Calculated properties

VWN2 (Pmm2)
functional: r2SCAN meta-GGA
N(E) within ~0.2 eV of EF: 0.478 states/eV per atom
average Fermi velocity: 3.990 10⁵ m/s

IrNi3Ge2Si2 (Pm), +4.5% biaxial strain in the (100) plane, other dimensions held
functional: DFT (PBEsol)
N(E) within ~0.2 eV of EF: 0.373 states/eV per atom
E_strain: 54.09 meV atom⁻¹
direction-averaged in-plane stress σip (positive for tension): 13.10 GPa

CoNiAl (F-43m), on the lattice of CoCuAl
functional: LAK
N(E) within ~0.2 eV of EF: 1.213 states/eV per atom
average Fermi velocity: 2.594 10⁵ m/s
spin polarization near the Fermi level: -68.63 %
largest on-site spin moment: 2.064 μB

WSiC2 (Pmn21)
functional: WC
N(E) within ~0.2 eV of EF: 0.472 states/eV per atom

NiCu2Zn (P4/mmm)
functional: r2SCAN meta-GGA
N(E) within ~0.2 eV of EF: 0.267 states/eV per atom
average Fermi velocity: 6.904 10⁵ m/s

trimanganese silicide (Pm-3m), on the lattice of Ni3Si
functional: DFT (PBE)
N(E) within ~0.2 eV of EF: 0.977 states/eV per atom
spin polarization near the Fermi level: 62.21 %
largest on-site spin moment: 1.548 μB
experimental value: unstrained Mn3Si (D0_3, Fm-3m): ordered moment 0.19 μB (for Mn, 4.2 K, B/D sites)

nickel selenide (P42/mmc)
functional: DFT (PBEsol)
N(E) within ~0.2 eV of EF: 0.404 states/eV per atom
average Fermi velocity: 2.490 10⁵ m/s

ScAg2Mg (Fm-3m), -2.4% biaxial strain in the (110) plane
functional: WC
N(E) within ~0.2 eV of EF: 0.657 states/eV per atom
average Fermi velocity: 5.148 10⁵ m/s